Simulation summary

When Ba3SrAg4Se6 (Cm) is calculated with SevenNet-0 (machine-learned potential), the mean atomic volume is 29 Å³ per atom.
We ran r2SCAN+rVV10+SOC on rhombohedral Sr2IrZn (#160) and found that its mean atomic volume is 32 Å³ per atom.
When monoclinic In4Br3Cl (#8) is calculated with r²SCAN, the mean atomic volume is 32 Å³ per atom.
We ran r²SCAN on orthorhombic Mo2Ru (#67) and found that its mean atomic volume is 15 Å³ per atom.
We ran rSCAN on rhombohedral Ca2SSe (#166) ((0001)-plane biaxial strain: +1.5%) and found that its mean atomic volume is 25 Å³ per atom.
We ran PBEsol on tetragonal CsRbK2OI2 (#107) and found that its mean atomic volume is 38 Å³ per atom.
When cubic ZrFeRhGa (#216) ((001)-plane biaxial strain: -0.75%) is calculated with MACE-MPA-0 (machine-learned potential), the mean atomic volume is 15 Å³ per atom.
When CoPS (Pmn21) is calculated with r²SCAN, the mean atomic volume is 13 Å³ per atom.
We ran HSE06 on orthorhombic YRh2Al2 (#69) and found that its mean atomic volume is 18 Å³ per atom.
We ran PBEsol on HfZrRu2Sb2 (P-4m2) and found that its mean atomic volume is 20 Å³ per atom.
We ran SCAN+rVV10 on tetragonal ScPtNiZn (#119) and found that its mean atomic volume is 14 Å³ per atom.
When trigonal SrLaZn2Si2 (#164) is calculated with optB88-vdW, the mean atomic volume is 23 Å³ per atom.